Calculated properties

We ran GGA-PBE on the (100) surface of TiVO4 in I-4m2 (3.8 Å film) and found that its specific surface energy is 0.40 J/m².

We ran PET-MAD-S 1.6 (machine-learned potential) on the Al5P3N2(11-20) surface in R3m (5.4 Å film) and found that its specific surface energy is 0.81 J/m².